Computed values

1. Sr6TeS4Se [#12]: MACE-MPA-0 (machine-learned potential) Voigt–Reuss–Hill shear modulus 27.94 GPa, Young's modulus (Voigt–Reuss–Hill average) 68.53 GPa, max. Γ phonon freq. (computed cell) 200.8 1/cm, Sr6S5Se–Sr6Te5Se mixing energy (C2/m endmembers as reference) 26.28 meV/atom, isotropic Poisson ratio (VRH) 0.226, longitudinal wave velocity of the polycrystalline aggregate 4.467 km/s
2. Ti3MoC4 [C2/m], (010) surface, 6.1 Å film: DFT (PBEsol) N(E) within ~0.2 eV of EF 0.477 states/eV per atom
3. ordered GaAs0.8Sb0.2 [#82], (100) slab, 18.2 Å thick film: DFT-LDA CBM depth below vacuum 3.77 eV
4. Zr5AgSn3 [#193], Al at the Ag position (Al_Ag), on 1 of 4 sublattice sites: r²SCAN+SOC (remark: doubtful: it includes the strain energy of another functional's geometry) substitution energy -0.99 eV